First-principles data

HfO$_{2}$-SiO$_{2}$-Al$_{2}$O$_{3}$ glass (39.1 mol% SiO$_{2}$ and 14.9 mol% Al$_{2}$O$_{3}$, balance HfO$_{2}$) / r2SCAN+rVV10 (remark: a learned potential made the glass) / harmonic heat capacity (100 K): 0.155 J/(g K) / harmonic heat capacity (150 K): 0.239 J/(g K) / harmonic heat capacity (200 K): 0.308 J/(g K) / harmonic heat capacity (250 K): 0.364 J/(g K) / harmonic heat capacity (300 K): 0.408 J/(g K) / harmonic heat capacity (400 K): 0.470 J/(g K)
non-crystalline Co$_{5}$Fe$_{65}$P$_{18}$Zr$_{12}$ / DFT-r2SCAN (remark: a learned potential made the glass) / harmonic heat capacity (500 K): 0.430 J/(g K) / harmonic heat capacity (600 K): 0.434 J/(g K)
amorphous W56Cu39P5 / DFT-r2SCAN (remark: a learned potential made the glass; some cells are partly ordered) / harmonic heat capacity (100 K): 0.129 J/(g K) / harmonic heat capacity (150 K): 0.158 J/(g K) / harmonic heat capacity (200 K): 0.171 J/(g K) / harmonic heat capacity (250 K): 0.178 J/(g K) / harmonic heat capacity (300 K): 0.182 J/(g K) / harmonic heat capacity (400 K): 0.187 J/(g K)
an amorphous solid of 80.5% In2O3, 16.5% SnO2, 3.1% ZnO by moles / r2SCAN+rVV10 (remark: a learned potential made the glass) / harmonic heat capacity (500 K): 0.416 J/(g K) / harmonic heat capacity (600 K): 0.427 J/(g K)
Si$_{0.36}$N$_{0.28}$C$_{0.2}$H$_{0.16}$ glass (2.019 g/cm3) / r2SCAN+rVV10 (remark: a learned potential made the glass) / harmonic heat capacity (500 K): 1.09 J/(g K) / harmonic heat capacity (600 K): 1.18 J/(g K)
HfO$_{2}$-TiO$_{2}$-La$_{2}$O$_{3}$-BaO glass (24.4 mol% TiO$_{2}$, 11.1 mol% La$_{2}$O$_{3}$ and 11.1 mol% BaO, balance HfO$_{2}$) / r2SCAN+rVV10 (remark: a learned potential made the glass) / harmonic heat capacity (500 K): 0.378 J/(g K) / harmonic heat capacity (600 K): 0.390 J/(g K)
Ge$_{19}$Sb$_{49}$Te$_{32}$ glass / r2SCAN+rVV10 (remark: a learned potential made the glass) / harmonic heat capacity (100 K): 0.176 J/(g K) / harmonic heat capacity (150 K): 0.197 J/(g K) / harmonic heat capacity (200 K): 0.206 J/(g K) / harmonic heat capacity (250 K): 0.210 J/(g K) / harmonic heat capacity (300 K): 0.212 J/(g K) / harmonic heat capacity (400 K): 0.215 J/(g K)
amorphous Fe60Co20B20 / DFT-r2SCAN (remark: a learned potential made the glass) / harmonic heat capacity (500 K): 0.496 J/(g K) / harmonic heat capacity (600 K): 0.504 J/(g K)